compound  space group  case  functional  net magnetic moment μ [Bohr magnetons per atom]
Co3Pt5  P4/mmm, #123  -  LDA  0.92
Rb2VF4  I4/mmm, #139  spins up-up-down  PBEsol+U  0.14